First-principles data

Compound & System & Functional & Remark & Result \\
\hline
clean C54-TiSi$_{2}$(001) & Ti atom (bonded to 4 O, and to 2 Si of the surface) of intact adsorbed Ti(OiPr)4, coverage 0.64 per nm² & r²SCAN ΔSCF on r²SCAN+rVV10 geometries & not checked against measurements; the thin slab distorts; the surface is metastable, as it has a lower form; less sure for a transition metal in a compound & core-level Ti 2p3/2 binding-energy shift (relative to Ti bonded to 4 O in gaseous Ti(OiPr)4, after adding the adsorbate-free surface's work function) -3.25 eV; initial-state part of the Ti 2p3/2 shift (relative to Ti bonded to 4 O in gaseous Ti(OiPr)4, after adding the adsorbate-free surface's work function) 0.31 eV; final-state (screening) part of the Ti 2p3/2 shift (relative to Ti bonded to 4 O in gaseous Ti(OiPr)4, after adding the adsorbate-free surface's work function) -3.56 eV \\
clean TiN(100) surface & surface Ti atom (bonded to 5 N, and to S of the adsorbate; level with the adsorbate-free surface's top heavy atom; one of 2 alike) beside reacted SF4 (split into FS (on Ti) and 3 × F (on Ti)), coverage 0.86 per nm² & PBEsol ΔSCF on r²SCAN+rVV10 geometries & its lab check passed, but had no case like this; other products may be lower & ΔBE(Ti 2p3/2) vs. the substrate peak 0.18 eV \\
bare anatase TiO2(101) & surface Ti atom (bonded to 5 O, and to Cl of the adsorbate; 0.8 Å below the adsorbate-free surface's top heavy atom) beside intact adsorbed SiMe3Cl, coverage 0.86 per nm² & HSE06 ΔSCF on r²SCAN+rVV10 geometries & its lab check passed, but had no case like this; at best metastable, as a reacted form is lower; less sure for a transition metal in a compound & ΔBE(Ti 2p3/2) vs. the substrate peak -0.11 eV \\